Calculated properties

At the r²SCAN level, a Be_{In} center in c-In₂O₃ (host In site symmetry: C2, defect charge: +3, relaxed Be position: off-site) shows a distance from Be to O (the 4th nearest O among the neighbors of Be and of its starting site) of 1.82 Å, a stretching force constant between Be and O (the 4th nearest O among the neighbors of Be and of its starting site) of 1.6 eV/Å², a distance from Be to O (the 5th nearest O among the neighbors of Be and of its starting site) of 2.69 Å, a stretching force constant between Be and O (the 5th nearest O among the neighbors of Be and of its starting site) of 0.3 eV/Å², a distance from Be to O (the 6th nearest O among the neighbors of Be and of its starting site) of 2.72 Å and a stretching force constant between Be and O (the 6th nearest O among the neighbors of Be and of its starting site) of 0.4 eV/Å².